Simulation summary

| crystal | space group | method | result |
|---|---|---|---|
| Sr₂Cu₄Zn₅ | C2/m, no. 12 | r²SCAN | imaginary part of the interband dielectric function at 0.5 eV 111; imaginary part of the interband dielectric function at 0.75 eV 69; imaginary part of the interband dielectric function at 1 eV 48; imaginary part of the interband dielectric function at 1.25 eV 33; imaginary part of the interband dielectric function at 1.5 eV 21; imaginary part of the interband dielectric function at 2 eV 11 |
| Sc₃Pd₂Al₉ | Immm, no. 71 | r²SCAN | imaginary part of the interband dielectric function at 0.5 eV 54; imaginary part of the interband dielectric function at 0.75 eV 42; imaginary part of the interband dielectric function at 1 eV 39; imaginary part of the interband dielectric function at 1.25 eV 38; imaginary part of the interband dielectric function at 1.5 eV 35; imaginary part of the interband dielectric function at 2 eV 25 |
| Y₈As₃Te₄Se | R-3m, no. 166 | r2SCAN+rVV10 | imaginary part of the interband dielectric function at 0.5 eV 38; imaginary part of the interband dielectric function at 0.75 eV 9.0; imaginary part of the interband dielectric function at 1 eV 3.4; imaginary part of the interband dielectric function at 1.25 eV 5.7; imaginary part of the interband dielectric function at 1.5 eV 9.8; imaginary part of the interband dielectric function at 2 eV 4.1 |
| La₃Zn₃Al | C2/m, no. 12 | r²SCAN | imaginary part of the interband dielectric function at 3 eV 8.8; imaginary part of the interband dielectric function at 5 eV 5.9 |
| Mg₂TiTaN₄ | P2/m, no. 10 | r²SCAN | imaginary part of the interband dielectric function at 0.5 eV 2.1; imaginary part of the interband dielectric function at 0.75 eV 0.53; imaginary part of the interband dielectric function at 1 eV 0.26; imaginary part of the interband dielectric function at 1.25 eV 0.18; imaginary part of the interband dielectric function at 1.5 eV 0.25; imaginary part of the interband dielectric function at 2 eV 0.22 |
| Zr₁₂Co₆In | Im-3, no. 204 | r²SCAN | imaginary part of the interband dielectric function at 3 eV 17; imaginary part of the interband dielectric function at 5 eV 8.3 |
| Sr₃ZnO | Pm-3m, no. 221 | r2SCAN+rVV10 | imaginary part of the interband dielectric function at 0.5 eV 40; imaginary part of the interband dielectric function at 0.75 eV 18; imaginary part of the interband dielectric function at 1 eV 10; imaginary part of the interband dielectric function at 1.25 eV 5.3; imaginary part of the interband dielectric function at 1.5 eV 4.9; imaginary part of the interband dielectric function at 2 eV 7.1 |
| MgHf₄Rh₅ | P4/mmm, no. 123 | r²SCAN | imaginary part of the interband dielectric function at 0.5 eV 69; imaginary part of the interband dielectric function at 0.75 eV 41; imaginary part of the interband dielectric function at 1 eV 29; imaginary part of the interband dielectric function at 1.25 eV 19; imaginary part of the interband dielectric function at 1.5 eV 18; imaginary part of the interband dielectric function at 2 eV 10 |
| ZrIr₃B₄ | P6₃/m, no. 176 | r²SCAN | imaginary part of the interband dielectric function at 0.5 eV 19; imaginary part of the interband dielectric function at 0.75 eV 20; imaginary part of the interband dielectric function at 1 eV 18; imaginary part of the interband dielectric function at 1.25 eV 20; imaginary part of the interband dielectric function at 1.5 eV 17; imaginary part of the interband dielectric function at 2 eV 20 |
| Sr2AuIn2 | C2/m | r²SCAN | imaginary part of the interband dielectric function at 0.5 eV 71; imaginary part of the interband dielectric function at 0.75 eV 37; imaginary part of the interband dielectric function at 1 eV 23; imaginary part of the interband dielectric function at 1.25 eV 16; imaginary part of the interband dielectric function at 1.5 eV 18; imaginary part of the interband dielectric function at 2 eV 15 |
| Sr₂Ir₄Ge₃As | P-4m2, no. 115 | r²SCAN | imaginary part of the interband dielectric function at 3 eV 9.4; imaginary part of the interband dielectric function at 5 eV 5.7 |
| RhTi6S12 | C2/m | r²SCAN | imaginary part of the interband dielectric function at 0.5 eV 31; imaginary part of the interband dielectric function at 0.75 eV 18; imaginary part of the interband dielectric function at 1 eV 12; imaginary part of the interband dielectric function at 1.25 eV 12; imaginary part of the interband dielectric function at 1.5 eV 13; imaginary part of the interband dielectric function at 2 eV 11 |